First-principles data

Q: What does r2SCAN+rVV10 give for Sn2GeS5Se in P3m1, no. 156?
A: The softest optical mode frequency at q = 0 (negative if unstable) is 20.90 cm^-1.